Relaxed structures from a DFT study of interstitial H in a stack of amorphous Al2O3 between TiN(001) electrodes with 5.2 more O per nm²

They can include metastable forms and reference structures, such as a clean host or a free molecule. Learned potentials proposed many of the starting structures, and made any amorphous part.

A periodic cell (Al68HN65O114Ti65), relaxed in r2SCAN:
313
Lattice="10.79 0 0 0 10.79 0 0.1492 -0.0123 27.499" pbc="T T T"
Ti 8.807 4.16 0
N 0.96 0.544 0.129
N 5.139 1.317 0.143
N 9.296 2.18 0.127
N 2.654 2.98 0.133
N 6.793 3.824 0.129
N 0.158 4.611 0.1
Ti 2.304 5.029 0.063
N 4.312 5.472 0.081
N 8.472 6.354 0.109
Ti 10.612 6.853 0.078
Ti 8.056 8.485 0.058
N 7.616 10.465 0.137
N 1.825 7.161 0.228
N 5.932 7.958 0.185
N 10.11 8.846 0.175
N 3.484 9.616 0.197
N 8.865 4.236 2.129
N 9.698 0.104 2.198
Ti 0.975 0.539 2.224
N 3.058 0.916 2.203
Ti 5.13 1.326 2.206
N 7.205 1.751 2.202
Ti 9.297 2.148 2.209
N 0.569 2.578 2.174
Ti 2.65 2.973 2.211
N 4.716 3.405 2.205
Ti 6.784 3.792 2.21
Ti 0.15 4.609 2.187
N 2.232 5.062 2.176
Ti 4.326 5.49 2.225
N 6.38 5.902 2.156
Ti 8.434 6.314 2.187
N 10.532 6.738 2.181
Ti 1.86 7.162 2.246
N 3.892 7.559 2.214
Ti 5.915 7.994 2.215
N 8.034 8.407 2.173
N 1.402 9.238 2.217
Ti 3.481 9.633 2.226
N 5.548 10.054 2.199
Ti 7.612 10.502 2.229
Ti 10.121 8.862 2.254
Ti 4.677 3.436 4.243
Ti 9.686 0.082 4.326
N 0.983 0.503 4.324
Ti 3.08 0.92 4.348
N 5.129 1.333 4.334
N 9.283 2.164 4.319
Ti 0.587 2.57 4.341
N 2.64 2.988 4.318
N 6.788 3.83 4.334
Ti 8.87 4.256 4.299
N 0.162 4.655 4.309
Ti 2.238 5.062 4.306
N 4.305 5.486 4.333
Ti 6.38 5.88 4.314
N 8.461 6.32 4.309
Ti 10.538 6.748 4.292
N 1.814 7.146 4.34
N 5.968 7.966 4.325
Ti 8.062 8.389 4.297
N 10.117 8.812 4.345
Ti 1.377 9.227 4.327
N 3.474 9.627 4.33
Ti 5.567 10.047 4.336
N 7.626 10.468 4.333
Ti 7.19 1.758 4.358
Ti 3.876 7.54 4.358
H 5.395 2.96 5.955
Ti 0.991 0.479 6.436
Ti 9.333 2.133 6.436
Ti 2.575 2.984 6.417
Ti 0.135 4.676 6.422
Ti 8.493 6.365 6.425
N 10.529 6.739 6.445
Ti 5.996 7.993 6.423
Ti 3.456 9.583 6.427
Ti 7.663 10.447 6.434
N 9.711 0.081 6.462
N 3.056 0.896 6.488
Ti 5.118 1.128 6.452
N 7.213 1.744 6.484
N 0.571 2.578 6.492
N 4.669 3.435 6.533
Ti 6.982 3.901 6.476
N 8.918 4.257 6.486
N 2.231 5.064 6.475
Ti 4.297 5.548 6.453
N 6.404 5.904 6.476
Ti 1.777 7.137 6.454
N 3.891 7.554 6.501
N 8.054 8.395 6.476
Ti 10.112 8.807 6.461
N 1.39 9.206 6.471
N 5.563 10.004 6.488
N 1.023 0.497 8.496
N 5.127 1.303 8.49
N 9.318 2.165 8.487
N 2.65 2.968 8.508
N 6.835 3.819 8.491
N 4.317 5.482 8.518
N 8.453 6.347 8.515
N 1.787 7.126 8.49
N 6 7.963 8.518
N 10.093 8.805 8.543
N 3.481 9.605 8.507
N 7.646 10.457 8.548
N 0.147 4.683 8.573
Ti 3.059 0.861 8.697
Ti 7.239 1.69 8.665
Ti 0.607 2.559 8.701
Ti 4.647 3.323 8.707
Ti 8.925 4.236 8.687
Ti 6.463 5.946 8.689
Ti 3.906 7.583 8.67
Ti 2.164 5.101 8.757
Ti 1.403 9.183 8.822
Ti 5.552 10.015 8.774
Ti 9.767 0.096 8.897
Ti 8.017 8.442 8.892
Ti 10.443 6.776 8.993
O 7.176 1.948 10.465
O 4.853 3.593 10.515
O 2.511 5.171 10.526
O 6.285 5.586 10.503
O 3.922 7.316 10.544
O 1.569 8.986 10.527
O 10.016 0.172 10.572
O 3.124 0.921 10.616
O 0.586 2.624 10.606
O 8.658 4.141 10.569
O 5.503 9.933 10.562
O 10.126 6.901 10.711
Al 4.412 5.542 10.786
O 7.884 8.52 10.805
Al 6.783 3.785 10.851
Al 10.015 3.454 11.513
Al 1.985 1.903 11.646
Al 2.64 8.1 11.586
Al 4.371 0.149 11.763
Al 9.241 7.958 11.851
Al 6.836 9.634 11.955
Al 7.337 1.476 12.234
O 2.687 3.378 12.262
Al 1.918 4.995 12.303
Al 10.1 0.072 12.404
O 9.095 2.25 12.445
O 3.589 9.386 12.371
O 8.268 10.665 12.37
O 5.986 0.332 12.523
O 6.39 3.106 12.514
O 0.169 4.557 12.477
O 4.48 5.239 12.525
O 10.433 9.085 12.537
O 1.982 6.791 12.554
O 1.037 0.882 12.701
Al 4.502 3.322 12.726
O 4.018 1.488 12.96
O 6.046 8.57 13.235
O 8.611 7.768 13.524
Al 4.394 8.763 13.819
Al 9.296 2.458 14.203
Al 10.417 8.338 14.171
O 10.032 0.547 14.253
O 8.952 4.248 14.315
O 1.926 4.951 14.313
Al 4.825 5.641 14.3
Al 10.781 4.646 14.361
O 10.707 6.547 14.449
Al 1.954 6.857 14.444
O 3.833 7.181 14.395
O 1.468 8.627 14.414
Al 0.974 1.261 14.498
O 4.423 3.866 14.516
O 6.552 6.117 14.513
Al 7.117 7.956 14.531
O 0.175 2.838 14.609
Al 4.032 1.054 14.688
O 2.578 2.006 14.919
O 3.841 10.066 14.931
O 8 1.601 15.031
Al 2.809 3.697 15.261
Al 7.821 5.144 15.277
O 7.41 9.705 15.316
Al 8.854 10.699 15.415
O 9.874 9.08 15.695
Al 2.265 9.537 15.654
O 1.332 0.183 15.903
O 5.208 1.485 15.932
Al 6.753 2.277 15.989
O 1.527 6.838 16.216
O 6.083 7.965 16.194
O 6.962 3.979 16.273
O 8.683 6.34 16.312
Al 10.54 6.457 16.282
O 10.704 4.717 16.36
O 4.365 5.545 16.504
O 2.353 3.706 17.012
Al 6.901 9.359 16.979
Al 5.456 6.679 17.172
O 2.79 8.819 17.205
O 8.895 0.109 17.258
Al 0.615 3.638 17.512
Al 9.8 9.245 17.483
Al 1.319 0.697 17.65
O 10.807 1.969 17.564
O 6.961 1.904 17.744
O 3.28 0.874 17.817
Al 5.088 1.433 17.825
Al 1.72 7.434 17.825
Al 3.609 4.694 17.883
O 10.521 7.47 17.853
Al 8.275 6.737 17.999
O 8.144 8.512 17.954
O 0.557 9.891 18.037
O 5.662 10.198 18
Al 6.861 3.846 18.147
O 6.735 5.861 18.137
O 4.863 3.339 18.172
Al 4.135 9.244 18.212
Al 9.004 1.68 18.273
O 8.72 3.537 18.37
O 2.357 5.896 18.496
O 4.717 7.587 18.504
O 0.375 3.968 19.321
O 9.181 6.16 19.467
O 1.467 0.725 19.555
Al 3.199 1.022 19.615
O 1.436 7.861 19.635
O 5.024 1.27 19.747
Al 9.45 4.406 19.695
O 4.32 5.271 19.791
Al 0.94 9.794 19.789
O 3.725 9.902 19.814
O 6.618 3.788 19.905
Al 10.443 7.426 19.889
O 9.203 1.238 20.038
Al 4.85 3.362 20.138
Al 5.274 6.888 20.103
O 9.99 9.209 20.08
O 3.061 2.773 20.183
Al 2.758 6.284 20.178
Al 5.645 10.309 20.238
O 6.204 8.521 20.377
Al 1.524 3.479 20.621
Al 8.83 10.342 21.006
O 3.752 7.466 21.093
O 7.098 0.163 21.176
O 1.857 5.144 21.204
O 8.911 3.9 21.323
O 6.543 6.201 21.274
O 1.664 9.783 21.426
Al 6.901 4.387 21.532
Al 9.64 2.121 21.645
O 10.633 6.858 21.634
Al 3.386 9.172 21.613
Al 6.97 7.856 21.81
O 0.559 2.675 21.854
O 5.337 3.461 21.925
O 4.89 10.106 21.929
O 8.485 8.705 22.035
O 9.894 0.328 22.249
Al 0.925 5.765 22.528
Al 6.03 0.411 22.676
Al 0.663 10.449 22.737
Al 9.746 7.801 22.863
O 7.282 4.632 23.279
O 4.716 1.38 23.435
O 9.029 2.449 23.392
O 1.635 0.923 23.519
Al 4.499 3.326 23.537
O 2.755 3.534 23.467
O 6.408 7.745 23.506
O 0.23 8.87 23.492
O 3.039 9.431 23.473
Al 1.244 2.713 23.615
Al 9.008 4.321 23.625
O 0.13 4.576 23.605
O 1.997 6.718 23.562
O 9.004 6.456 23.718
O 4.684 5.288 23.793
O 7.328 10.638 23.795
Al 3.303 0.373 23.98
Al 6.281 5.957 23.96
Al 1.831 8.366 24.218
Al 8.526 1.078 24.431
Al 3.23 5.844 24.545
Al 6.949 9.056 24.624
O 0.679 2.873 25.429
O 4.869 3.315 25.405
O 9.711 0.253 25.454
O 9.189 4.525 25.515
Al 0.325 4.761 25.495
Al 8.743 6.479 25.505
O 3.754 7.291 25.495
O 7.445 1.819 25.603
O 6.9 6.022 25.611
O 8.224 8.297 25.611
O 5.665 9.716 25.606
O 3.249 0.758 25.664
O 2.126 5.089 25.691
O 10.62 6.556 25.746
O 1.571 9.1 25.742
Ti 4.882 3.364 27.113
Ti 9.847 0.102 27.209
Ti 3.977 7.541 27.238
Ti 7.324 1.72 27.325
Ti 0.741 2.511 27.258
Ti 5.646 9.999 27.341
Ti 3.232 0.909 27.371
Ti 6.469 5.907 27.456
Ti 1.55 9.263 27.454
